Relaxed structures from a DFT study of these cases:
- interstitial Cl in ScAl (Pm-3m)
- Cl on Sc's site in ScAl (Pm-3m)
- off-center Cl on Al's site in ScAl (Pm-3m)
- Cl at a vacancy of Al near Al on Sc's site in ScAl (Pm-3m)

They can include metastable forms and reference structures, such as a clean host or a free molecule. Learned potentials proposed many of the starting structures, and made any amorphous part.

A periodic cell (Al108ClSc107), relaxed in r2SCAN:
216
Lattice="10.1136 10.1136 10.1136 -10.1136 10.1136 -10.1136 -10.1136 10.1136 10.1136" pbc="T T T"
Sc -8.438 8.481 -8.418
Al -9.882 13.221 -6.974
Al -9.981 10.304 -6.875
Al -6.853 13.31 -6.851
Al -6.83 10.228 -6.753
Sc -8.47 8.49 -5.082
Sc -11.73 11.817 -5.126
Sc -5.093 11.814 -5.052
Sc -8.439 15.073 -5.136
Sc -8.421 11.799 -4.924
Al -6.764 6.802 -3.395
Al -3.389 10.121 -3.362
Al -13.426 13.496 -3.43
Al -3.396 13.49 -3.352
Al -10.102 16.79 -3.42
Al -6.768 16.789 -3.42
Al -6.705 10.056 -3.327
Al -10.124 13.489 -3.315
Al -6.724 13.531 -3.318
Sc -15.103 15.176 -1.753
Sc -5.09 5.089 -1.7
Sc -5.018 8.388 -1.658
Sc -1.691 8.426 -1.679
Sc -8.407 11.786 -1.658
Sc -5.06 11.796 -1.669
Sc -1.686 11.803 -1.68
Sc -11.79 15.172 -1.661
Sc -8.432 15.179 -1.663
Sc -5.043 15.203 -1.653
Sc -1.704 15.178 -1.675
Sc -1.691 1.7 -1.65
Al -3.323 6.675 0.025
Al -0.01 6.744 0.015
Al -6.719 10.074 0.008
Al -3.366 10.122 0.01
Al -0.001 10.116 0.003
Al -13.502 13.505 0.017
Al -10.108 13.466 0.009
Al -6.731 13.5 0.014
Al -3.375 13.476 0.012
Al -0.014 13.499 0.006
Al -13.478 16.87 0.015
Al -10.111 16.876 0.018
Al -6.761 16.872 0.024
Al -3.348 16.916 0.022
Al -0.014 16.865 0.035
Cl -16.824 19.011 -0.032
Al -13.448 20.206 -0.016
Al -10.117 20.187 -0.024
Al -6.75 20.187 -0.024
Al -3.415 20.169 -0.037
Al 0.011 0.115 0.087
Al 0.109 3.196 0.11
Sc -1.606 4.959 1.696
Sc -5.023 8.402 1.689
Sc -1.686 8.423 1.685
Sc -8.409 11.781 1.686
Sc -5.061 11.791 1.691
Sc -1.677 11.802 1.686
Sc -15.139 15.182 1.737
Sc -11.782 15.163 1.692
Sc -8.437 15.168 1.691
Sc -5.044 15.191 1.687
Sc -1.706 15.176 1.694
Sc 1.67 15.159 1.701
Sc -11.791 18.54 1.718
Sc -5.07 18.542 1.705
Sc -15.134 18.563 1.743
Sc -8.436 18.553 1.708
Sc -1.66 18.604 1.728
Al 0.046 6.742 3.325
Al 0.036 10.119 3.335
Al -13.499 23.521 3.326
Al -3.322 6.676 3.359
Al 3.357 6.744 3.381
Al -6.761 6.763 3.369
Al -6.719 10.073 3.374
Al -3.358 10.12 3.372
Al 3.368 10.116 3.372
Al -13.486 13.492 3.383
Al -10.109 13.461 3.363
Al -6.733 13.504 3.359
Al -3.374 13.483 3.366
Al 0.014 13.485 3.357
Al 3.365 13.499 3.386
Al -13.439 16.841 3.416
Al -6.756 16.85 3.374
Al -10.117 16.851 3.39
Al -3.361 16.884 3.388
Al 0.007 16.85 3.364
Al 3.336 16.865 3.385
Al -10.114 20.245 3.395
Al -6.745 20.237 3.393
Al -3.426 20.233 3.416
Al -13.455 20.283 3.385
Al -10.105 23.575 3.366
Al -6.751 23.58 3.365
Al -3.427 23.603 3.381
Sc -1.578 4.961 4.949
Sc -5.009 8.393 5.036
Sc -1.639 8.415 5.01
Sc -8.409 11.797 5.022
Sc -5.048 11.809 5.04
Sc -1.653 11.805 5.024
Sc 1.685 11.802 5.048
Sc -1.676 15.165 5.047
Sc -15.16 18.558 5.029
Sc -1.642 18.594 5.013
Sc -11.826 25.249 5.028
Sc 1.686 8.423 5.058
Sc 5.05 8.426 5.062
Sc 5.051 11.803 5.057
Sc -11.771 15.135 5.084
Sc -8.435 15.164 5.06
Sc -5.056 15.178 5.055
Sc 1.678 15.176 5.077
Sc 5.046 15.178 5.075
Sc -8.428 18.541 5.069
Sc -5.083 18.532 5.084
Sc -11.783 18.552 5.085
Sc -11.797 21.921 5.089
Sc -8.428 21.919 5.073
Sc -5.073 21.925 5.087
Al -3.273 6.68 6.644
Al -6.757 6.756 6.735
Al -6.727 10.093 6.705
Al -3.311 10.119 6.682
Al 0 10.12 6.729
Al 3.361 10.122 6.737
Al -10.127 10.169 6.713
Al -6.754 13.472 6.74
Al -3.351 13.474 6.722
Al 0.005 13.483 6.745
Al 3.36 13.476 6.746
Al -13.455 16.832 6.738
Al -3.334 16.864 6.706
Al -0.017 16.884 6.732
Al -3.333 20.245 6.704
Al -10.125 23.606 6.744
Al 6.733 10.121 6.76
Al -10.068 13.407 6.756
Al 6.724 13.49 6.767
Al -10.104 16.846 6.763
Al -6.766 16.831 6.771
Al -10.099 20.235 6.766
Al -6.759 20.235 6.766
Al -0.045 20.233 6.797
Al -6.759 23.619 6.759
Sc -4.978 8.437 8.35
Sc -1.665 8.393 8.38
Sc 1.682 8.402 8.394
Sc 5.029 8.388 8.389
Sc -5.033 11.77 8.404
Sc -1.669 11.809 8.419
Sc 1.68 11.791 8.432
Sc 5.04 11.796 8.431
Sc -5.036 15.15 8.407
Sc -1.683 15.178 8.427
Sc 1.684 15.191 8.415
Sc -8.43 18.536 8.437
Sc -5.028 18.545 8.399
Sc 1.666 18.542 8.442
Sc -8.425 21.93 8.448
Sc -5.039 21.929 8.41
Sc -1.716 21.925 8.444
Sc -8.479 25.295 8.396
Sc -8.34 11.726 8.476
Sc -11.748 15.118 8.453
Sc -8.449 15.124 8.461
Sc -1.713 18.532 8.454
Al -6.742 13.436 10.113
Al -3.369 13.472 10.126
Al 0.012 13.504 10.105
Al 3.357 13.5 10.103
Al 6.689 13.531 10.096
Al -3.399 16.831 10.137
Al -0.003 16.85 10.127
Al -6.704 16.853 10.075
Al 3.347 16.872 10.132
Al -6.711 20.224 10.082
Al -3.395 20.235 10.13
Al -0.022 20.237 10.116
Al -6.711 23.666 10.082
Al -6.718 26.689 10.09
Al -8.158 11.607 11.53
Sc -5.105 11.726 11.712
Sc -1.65 11.797 11.78
Sc 1.685 11.781 11.78
Sc 5.029 11.786 11.778
Sc 8.295 11.799 11.792
Sc -5.09 15.124 11.82
Sc -8.389 15.158 11.76
Sc -1.689 15.164 11.806
Sc 1.68 15.168 11.808
Sc 5.034 15.179 11.803
Sc -8.399 18.546 11.77
Sc -5.066 18.536 11.801
Sc -1.698 18.541 11.8
Sc 1.663 18.553 11.807
Sc -8.398 21.926 11.769
Sc -5.077 21.93 11.796
Sc -1.701 21.919 11.799
Al -3.391 16.846 13.475
Al -0.019 16.851 13.489
Al -3.395 20.235 13.471
Al -0.024 20.245 13.485
Sc -5.082 15.118 15.12
Sc 1.679 15.163 15.153
Sc 5.032 15.172 15.161
Sc 1.653 18.54 15.162
Sc -1.714 18.552 15.154
Sc -1.718 21.921 15.168
Al -3.367 16.832 16.826
Al -0.045 16.841 16.81
Sc -1.658 18.558 18.531
Sc 1.628 18.563 18.506

A periodic cell (Al108ClSc107), relaxed in r2SCAN:
216
Lattice="10.1136 10.1136 10.1136 -10.1136 10.1136 -10.1136 -10.1136 10.1136 10.1136" pbc="T T T"
Al -9.939 10.223 -6.851
Al -6.857 10.2 -6.753
Sc -8.442 8.464 -5.051
Sc -11.702 11.81 -5.136
Sc -5.119 11.841 -5.082
Sc -8.428 11.792 -4.925
Al -3.362 3.362 -3.351
Al -6.75 6.76 -3.362
Al -3.431 10.135 -3.395
Al -13.419 13.473 -3.42
Al -3.399 13.502 -3.381
Al -6.685 10.077 -3.327
Al -10.118 13.495 -3.315
Al -6.748 13.53 -3.317
Sc -5.055 5.062 -1.679
Sc -8.425 8.431 -1.668
Sc -5.017 8.389 -1.658
Sc -1.718 8.461 -1.7
Sc -8.415 11.778 -1.658
Sc -5.057 11.819 -1.672
Sc -1.706 11.801 -1.698
Sc -15.135 15.15 -1.733
Sc -11.801 15.161 -1.661
Sc -8.44 15.201 -1.67
Sc -5.047 15.197 -1.66
Sc -1.693 15.168 -1.686
Al -3.373 3.38 0.015
Al -3.304 6.694 0.025
Al -0.046 6.795 -0.018
Al -6.703 10.09 0.008
Al -3.387 10.138 0.019
Al -0.015 10.127 -0.011
Al -10.095 13.479 0.009
Al -6.752 13.507 0.002
Al -3.365 13.488 0.014
Al -0.02 13.472 -0.009
Al -13.499 16.848 0.015
Al -10.134 16.873 0.017
Al -6.75 16.879 0.016
Al -3.346 16.884 0.024
Al 0.013 16.854 0.012
Sc -18.468 18.591 1.598
Sc -1.588 4.978 1.696
Sc -5.051 5.057 1.685
Sc -8.42 8.432 1.691
Sc -5.031 8.395 1.689
Sc -1.694 8.451 1.69
Sc -11.797 11.808 1.691
Sc -8.409 11.78 1.686
Sc -5.068 11.822 1.693
Sc -1.683 11.804 1.694
Sc -11.792 15.153 1.692
Sc -8.434 15.186 1.686
Sc -5.056 15.183 1.686
Sc -1.679 15.174 1.692
Sc -15.192 18.505 1.743
Sc -11.811 18.51 1.737
Sc -8.445 18.562 1.683
Sc -5.051 18.551 1.688
Sc -1.64 18.575 1.707
Al 0.263 3.141 3.141
Al 3.182 3.239 3.239
Al 0.078 16.87 3.325
Al -3.305 6.694 3.359
Al -0.004 6.798 3.381
Al 3.365 6.797 3.416
Al -6.702 10.09 3.374
Al -3.392 10.132 3.369
Al 0.018 10.123 3.365
Al 3.361 10.116 3.393
Al -13.479 13.489 3.391
Al -10.09 13.48 3.363
Al -6.761 13.509 3.372
Al -3.366 13.504 3.375
Al 0.023 13.476 3.366
Al 3.353 13.485 3.395
Al -13.47 16.81 3.416
Al 3.315 16.826 3.385
Al -10.121 16.857 3.383
Al -6.751 16.879 3.357
Al -3.362 16.876 3.362
Al -10.128 20.234 3.385
Al -6.745 20.23 3.372
Al -3.373 20.242 3.38
Al -13.494 20.262 3.385
Sc -1.59 4.95 4.95
Sc 1.668 4.988 4.988
Sc 5.004 5.013 5.013
Sc -5.022 8.38 5.037
Sc -1.687 8.452 5.048
Sc -8.426 11.78 5.022
Sc -5.056 11.832 5.049
Sc -1.679 11.805 5.04
Sc -5.067 15.199 5.04
Sc -1.65 15.198 5.028
Sc -15.187 18.531 5.029
Sc -1.633 18.566 5.006
Sc -8.431 21.913 5.048
Sc 1.674 8.444 5.087
Sc 5.066 8.454 5.084
Sc -11.792 11.806 5.06
Sc 1.679 11.799 5.073
Sc 5.057 11.8 5.069
Sc -11.764 15.142 5.084
Sc -8.437 15.203 5.055
Sc 1.677 15.168 5.089
Sc 5.047 15.154 5.085
Sc -8.432 18.547 5.057
Sc -5.055 18.549 5.062
Sc -11.807 18.553 5.075
Sc -11.805 21.921 5.077
Sc -5.051 21.912 5.057
Al -3.309 6.644 6.644
Al -0.011 6.684 6.684
Al 3.353 6.705 6.705
Al -10.101 10.126 6.74
Al -6.722 10.098 6.705
Al -3.385 10.129 6.735
Al -6.798 13.498 6.713
Al -3.356 13.53 6.697
Al -0.008 13.497 6.744
Al -13.461 16.826 6.738
Al -3.347 16.852 6.712
Al -10.105 20.239 6.746
Al -6.751 20.237 6.737
Al -3.304 20.253 6.694
Al -10.112 23.593 6.745
Al -6.748 23.599 6.729
Al -0.02 10.13 6.759
Al 3.364 10.13 6.766
Al 6.767 10.137 6.771
Al -10.036 13.439 6.757
Al 3.363 13.471 6.766
Al -10.119 16.875 6.767
Al -6.75 16.865 6.76
Al -0.005 16.881 6.761
Al -0.046 20.209 6.795
Sc -5.066 8.35 8.35
Sc -8.398 8.403 8.403
Sc -1.691 8.361 8.361
Sc 1.669 8.41 8.41
Sc 5.053 8.399 8.399
Sc 1.669 11.796 8.448
Sc 5.063 11.801 8.437
Sc -5.078 11.856 8.392
Sc -1.697 11.851 8.396
Sc -5.074 15.143 8.418
Sc -1.693 15.189 8.439
Sc 1.681 15.17 8.434
Sc -8.425 18.559 8.431
Sc -5.017 18.569 8.389
Sc -8.42 21.918 8.432
Sc -5.031 21.916 8.395
Sc -8.438 25.267 8.419
Sc -8.354 11.711 8.478
Sc -11.753 11.82 8.461
Sc -11.747 15.12 8.453
Sc -8.442 15.176 8.464
Sc -1.718 18.528 8.461
Sc -1.694 21.917 8.451
Al -10.065 10.112 10.112
Cl -5.528 10.082 10.082
Al -3.092 10.09 10.09
Al -0.068 10.082 10.082
Al 3.375 10.082 10.082
Al 6.746 10.075 10.075
Al -3.38 13.499 10.148
Al -0.014 13.499 10.12
Al 3.368 13.486 10.117
Al -3.431 16.833 10.135
Al -6.685 16.9 10.077
Al 0.008 16.86 10.125
Al 3.363 16.85 10.123
Al -6.703 20.235 10.09
Al -3.387 20.246 10.138
Al -0.015 20.216 10.127
Al -6.702 23.601 10.09
Al -3.392 23.596 10.132
Al -6.722 26.932 10.098
Al -9.939 13.376 10.223
Al -6.857 13.474 10.2
Al -8.237 11.532 11.532
Sc -5.11 11.809 11.809
Sc -1.675 11.815 11.815
Sc 1.673 11.769 11.769
Sc 5.053 11.77 11.77
Sc 8.442 11.76 11.76
Sc -5.119 15.145 11.841
Sc -1.692 15.191 11.807
Sc 1.683 15.161 11.799
Sc -8.428 15.303 11.792
Sc -1.706 18.529 11.801
Sc -8.415 18.569 11.778
Sc -5.057 18.555 11.819
Sc -8.409 21.913 11.78
Sc -5.068 21.92 11.822
Sc -8.426 25.249 11.78
Sc -5.056 25.276 11.832
Al 3.366 13.449 13.449
Al 6.743 13.438 13.438
Al -3.366 13.478 13.478
Al -0.001 13.47 13.47
Al -3.399 16.846 13.502
Al 3.365 16.843 13.485
Al 0.001 16.858 13.48
Al -3.365 20.241 13.488
Al -0.02 20.218 13.472
Sc 1.68 15.138 15.138
Sc 5.07 15.123 15.123
Sc -1.68 15.16 15.16
Sc -1.693 18.541 15.168
Sc 1.676 18.532 15.153
Al -3.379 16.819 16.819
Al 0.011 16.836 16.836
Al 3.366 16.796 16.796
Sc -1.666 18.521 18.521
